Computed values

crystal	symmetry	system	functional	remark	surface energy per unit area [J m⁻²]
BaRuP (100) surface	P4/nmm	d_slab = 4.0 Å	DFT (PBEsol)	-	1.11
AgCuAl4 (11-20) surface	P3m1	d_slab = 5.7 Å	HISS	doubtful: it includes the strain energy of another functional's geometry	0.98
Mg8LaSb6 (10-11) surface	R-3	d_slab = 13.3 Å	r2SCAN+SOC	doubtful: it includes the strain energy of another functional's geometry	0.63
SrSn2As2 (11-20) surface	R-3m	d_slab = 4.2 Å	HISS+SOC	doubtful: it includes the strain energy of another functional's geometry	0.52
PdSnS (001) surface	P213	d_slab = 12.2 Å	hybrid DFT (HSE06)	-	0.60
W4Ni9	R-3m	(10-11) surface, 11.8 Å film	PET-OMat-S (machine-learned potential)	-	2.59
VTlF2 (11-20) surface	R-3m	d_slab = 6.5 Å	CHGNet 0.3.0 (machine-learned potential)	-	0.46
antifluorite magnesium silicide (111) surface	-	d_slab = 11.0 Å	SevenNet-l3i5 (machine-learned potential)	-	0.48
La3Au2As4 (010) surface	C2/m	d_slab = 8.4 Å	MACE-MPA-0 (machine-learned potential)	-	0.82
Sr2Ni3	P-3m1	(11-20) surface, 8.1 Å film	MACE-MPA-0 (machine-learned potential)	-	0.94
K2VBr6 (111) surface	Fm-3m	d_slab = 5.9 Å	DFT (r2SCAN)	-	0.07
tetragonal LLF (001) surface	-	d_slab = 10.5 Å	WC	doubtful: it includes the strain energy of another functional's geometry	0.78